ZnSc2GeO6 (R3) was studied in r²SCAN, where its averaged Zn self-IFC equals 141 N/m, its averaged Sc self-IFC equals 257 N/m, its averaged Ge self-IFC equals 393 N/m and its averaged O self-IFC equals 214 N/m. Within r2SCAN+rVV10, Cs$_{6}$OCl$_{4}$ (#167) is found to have an averaged Cs self-IFC of 33 N/m, an averaged O self-IFC of 49 N/m and an averaged Cl self-IFC of 26 N/m. Nd$_{2}$Cu$_{2}$Cd (#65) was studied in r²SCAN, where its averaged Nd self-IFC equals 67 N/m, its averaged Cu self-IFC equals 68 N/m and its averaged Cd self-IFC equals 42 N/m. Sr$_{3}$Al$_{2}$Si$_{2}$ (#71) was studied in r²SCAN, where its averaged Sr self-IFC equals 60 N/m, its averaged Al self-IFC equals 111 N/m and its averaged Si self-IFC equals 90 N/m. Within r²SCAN, Bi$_{3}$In$_{5}$S$_{12}$ (#12) is found to have an averaged Bi self-IFC of 99 N/m, an averaged In self-IFC of 116 N/m and an averaged S self-IFC of 103 N/m. t-Te was studied in r2SCAN+rVV10, where its averaged Te self-IFC equals 69 N/m. K$_{2}$PbO$_{3}$ (#36) was studied in r²SCAN, where its averaged K self-IFC equals 43 N/m, its averaged Pb self-IFC equals 342 N/m and its averaged O self-IFC equals 130 N/m. BaSb$_{2}$O$_{6}$ (#162) was studied in r²SCAN, where its averaged Ba self-IFC equals 83 N/m, its averaged Sb self-IFC equals 597 N/m and its averaged O self-IFC equals 229 N/m.